Q: What does MACE-MPA-0 (machine-learned potential) give for monoclinic CdPbSrO2ICl (space group Cm, monoclinic) (remark: without LO-TO splitting)?
A: The top zone-centre optical mode is 467 cm⁻¹.

Q: What does DFT-LDA give for tetragonal InB3As4 (space group P-4m2, tetragonal)?
A: The mean density of states in a window of roughly ±0.2 eV centred on E_F is 0.070 states/eV per atom.

Task: estimate the r²SCAN result for rhombohedral CuLaO3 (space group R-3c, rhombohedral) (+1.2% strain applied along the [11-20] axis).
Answer: mean density of states in a window of roughly ±0.2 eV centred on E_F 0.253 states/eV per atom, E_strain 0.700 meV/atom and uniaxial stress (+ tensile, − compressive) 1.677 GPa

Task: estimate the PET-OMat-S (machine-learned potential) result for full-Heusler AlFe2Ta ((110) biaxial strain, ε = +0.8%).
Answer: average lattice thermal conductivity at 300 K 26.41 W/mK and average lattice thermal conductivity of the isotopically pure crystal at 300 K 26.72 W/mK